DFT results

Task: estimate the HSE06 result for CsBrCl2 (P63/mmc) (+2% biaxial strain in the (0001) plane).
Answer: mean atomic volume 52.9 Å³ per atom

Task: estimate the GFN1-xTB (tight binding) result for B2PN (I-42d) (remark: without LO-TO splitting).
Answer: highest Γ-point phonon frequency 897 cm^-1

Task: estimate the AM05+SOC result for copper metasilicate (Pmma) (-2.4% biaxial strain in the (001) plane, other dimensions held) (remark: not the ground state).
Answer: highest spin magnetic moment among all atomic sites 0.625 μB and maximum on-site orbital magnetic moment (absolute value) 0.064 μB

Q: What does r²SCAN give for Ti6SnBi2 (P-62m)?
A: The Hill shear modulus is 30.41 GPa, the VRH-averaged elastic modulus E is 83.46 GPa, the single-crystal elastic constant C11 is 153.3 GPa, the single-crystal elastic constant C12 is 114.6 GPa, the single-crystal elastic constant C13 is 78.20 GPa and the single-crystal elastic constant C33 is 140.7 GPa.

Q: What does PET-OMat-S (machine-learned potential) give for Li5Ir6Al (Immm)?
A: The minimum optical phonon frequency ω_min at the Γ point (imaginary modes negative) is -60.92 cm^-1.

Q: What does r²SCAN give for Na2MnSiSe4 (P-4) (remark: doubtful: it relaxed to a cell whose proportions differ from the given one's by over 8%)?
A: The magnetization M is 0.00 μB/atom.

Task: estimate the PBEsol result for Ag3AsSe4 (P-43m).
Answer: bulk elastic modulus 58 GPa

Q: What does r²SCAN give for V2FeGa (Ama2)?
A: The average DOS within approximately ±0.2 eV of the Fermi level is 0.612 states/eV per atom.

Q: What does HSE06 give for Si4CSn2Ge (P1) (Cm order with 100% unlike pairs)?
A: The average DOS within approximately ±0.4 eV of the Fermi level is 0.135 states/eV per atom.

Q: What does LDA give for CaSn2Cd3O6 (P4mm) (on the lattice of CaSn2Zn3O6)?
A: The average DOS within approximately ±0.4 eV of the Fermi level is 0.262 states/eV per atom.

Task: estimate the LDA result for In2Pb3S3Te3 (R3m) (remark: doubtful: it includes the strain energy of another functional's geometry).
Answer: E_form -0.36 eV/atom

Task: estimate the PET-MAD-S 1.6+D3(BJ) (machine-learned potential) result for kawazulite (Bi2Te2Se) (+4.5% uniaxial strain along [11-20], other dimensions held).
Answer: E_strain 12.29 meV per atom and uniaxial stress (tension positive) 2.551 GPa

Task: estimate the PBEsol result for ZnGa2S2TeSe (P1).
Answer: mean atomic volume 23.7 Å³ per atom

Task: estimate the r²SCAN result for La2Y3PdPt (P-1) (-0.75% biaxial strain in the (001) plane).
Answer: average DOS within approximately ±0.4 eV of the Fermi level 1.104 states/eV per atom, E_strain 0.786 meV per atom and average of the two in-plane principal stresses (tension taken as positive) -0.625 GPa

Task: estimate the r²SCAN result for Ru3CoAgAl4 (Fmm2) (+1.2% biaxial strain in the (001) plane).
Answer: maximum distance from Co to its first-shell neighbors 3.136 Å and ε_⊥ (normal to the (001) plane) -1.620 %

Q: What does HSE06 give for Gd2Ni8AlGe (Immm)?
A: The magnetization M is 1.09 μB/atom.

Task: estimate the SG4 result for La4Zn2Al (R-3m).
Answer: mean atomic volume 27.4 Å³ per atom

Task: estimate the SevenNet-l3i5 (machine-learned potential) result for NdGa2Sb (P4/mmm).
Answer: mean atomic volume 23.8 Å³ per atom

Q: What does r²SCAN give for CrPd2Au6 (C2/m) (remark: doubtful: it includes the strain energy of another functional's geometry)?
A: The E_form is -0.10 eV/atom.

Task: estimate the MACE-MPA-0 (machine-learned potential) result for UNiC2 (P4/nmm).
Answer: E_form -0.19 eV/atom

Task: estimate the r²SCAN result for NaAlS2 (R-3m) (on the lattice of AgAlS2) (remark: doubtful).
Answer: directionally averaged hole effective mass (harmonic mean) 0.805 m₀

Task: estimate the MACE-MPA-0 (machine-learned potential) result for V7Fe (I4/mmm) (remark: without LO-TO splitting).
Answer: highest Γ-point phonon frequency 289 cm^-1

Q: What does LDA give for Nb2C (P-3m1) (+2% biaxial strain in the (11-20) plane)?
A: The average DOS within approximately ±0.2 eV of the Fermi level is 0.472 states/eV per atom and the mean Fermi speed is 2.744 10⁵ m/s.

Q: What does HSE06 give for LaLuCu2O6 (R32)?
A: The computed E_gap is 0.00 eV.